First-principles data

an O vacancy with added 2 H near the interface of amorphous HfO2 on amorphous InGaZn4O7 (1.8 Å into the amorphous InGaZn4O7 from interface 1) was studied in HSE06 (remark: one site in one model; a lower structure may be missing; the passivant doesn't stay bonded at the defect; not checked against measurements), where its binding energy (positive if bound) relative to 2 separate atoms of interstitial H 5.8 Å into the amorphous InGaZn4O7 (Fermi level at the VBM of amorphous InGaZn4O7) equals 0.84 eV and its binding energy (positive if bound) relative to 2 separate atoms of interstitial H 5.8 Å into the amorphous InGaZn4O7 (Fermi level at the CBM of amorphous InGaZn4O7) equals 0.84 eV.